With TASK, we obtain for an O vacancy near the interface of orthorhombic Hf0.5Zr0.5O2(100) on amorphous Al2O3 (2.3 Å into the amorphous Al2O3 from interface 1, at a site bonded to 3 Al) (remark: one site in one model; a metastable level in HSE06; a lower structure may be missing; the same calculation in HSE06 missed its lab check) a trap level Et(+2/+1) referenced to EV of orthorhombic Hf0.5Zr0.5O2 of 4.11 eV.